Pb$_4$SnSe$_2$Te$_3$ (#160), -4.5% biaxial strain in the (0001) plane, other dimensions held by HSEsol+SOC => energy difference ΔE with respect to the unstrained lattice 41.96 meV atom⁻¹, average in-plane stress (σ$_{xx}$ + σ$_{yy}$)/2 (tensile > 0) -5.843 GPa
Mg$_3$BN$_3$ (#123), +1.5% biaxial strain in the (001) plane by DFT (PBEsol) => energy difference ΔE with respect to the unstrained lattice 3.891 meV atom⁻¹, average in-plane stress (σ$_{xx}$ + σ$_{yy}$)/2 (tensile > 0) 3.854 GPa
Cd$_3$HgS$_2$Te$_2$ (#156), +2% uniaxial strain along [0001], other dimensions held by r2SCAN meta-GGA => energy difference ΔE with respect to the unstrained lattice 2.960 meV atom⁻¹, uniaxial normal stress (compression negative) 1.543 GPa
InAl$_5$N$_4$As$_2$ (#146), +2.4% biaxial strain in the (0001) plane, other dimensions held by DFT-LDA => energy difference ΔE with respect to the unstrained lattice 15.29 meV atom⁻¹, average in-plane stress (σ$_{xx}$ + σ$_{yy}$)/2 (tensile > 0) 6.299 GPa